Computed values

| compound | symmetry | system | method | remark | result | experiment |
|---|---|---|---|---|---|---|
| Mn23C6 | Fm-3m | N substituting for C, 1 in 6 | DFT-PBEsol | doubtful | lattice constant a 10.24 Å; mean distance from the doped site to its 8 nearest neighbours 2.026 Å; change in volume per atom -0.029 % | - |
| V2Ru2Ga | Cmcm | (010) surface, 10.6 Å film | DFT-HSE06 | - | theoretical band gap 0.00 eV | - |
| monoclinic Sn2Au2PdSb2 | C2/m | - | PET-OMAD-S (machine-learned potential) | - | volume 22.7 Å³ per atom | - |
| trigonal SnAlO3 | P-31m | (11-20) facet, 5.0 Å thick | DFT-r2SCAN | - | theoretical smallest direct gap 3.176 eV | - |
| monoclinic AgCu2LiBa4As4 | Cm | - | DFT-r2SCAN | - | electron effective mass 0.20 electron masses | - |
| rhombohedral B4PAs2Sb | R3m | (11-20) facet, 8.5 Å thick | HISS+SOC | - | theoretical band gap 1.26 eV | - |
| monoclinic SnGe2Si2 | C2/m | (110) facet, d_slab = 8.0 Å, hydrogen termination | HSE03 | - | theoretical band gap 1.98 eV | - |
| 4H-Ag | - | (10-11) facet, 11.4 Å thick | DFT-HSE06 | - | theoretical band gap 0.00 eV | bulk Ag (Fm-3m): band gap 0 eV (a metal, no gap) |
| LiVSi2O6 | C2/c | (001) surface, 4.9 Å film | DFT-HSE06 | - | ionization energy 6.98 eV | - |
| tetragonal Ta2Se | P4/nmm | Ca-for-Ta substitution (Ca_Ta) (13-fold site), 1 in every 16 substituted | PET-OMAD-S (machine-learned potential) | doubtful: it includes the strain energy of another functional's geometry | substitution energy -0.09 eV | - |
| rhombohedral TaLi3SSe3 | R3m | Cl-for-Se substitution (Cl_Se), 1 in every 12 substituted | DFT-PBEsol | - | substitution energy 0.46 eV | - |
| monoclinic SnCuPt4 | C2/m | - | DFT-PBEsol | - | formation energy -0.22 eV per atom | - |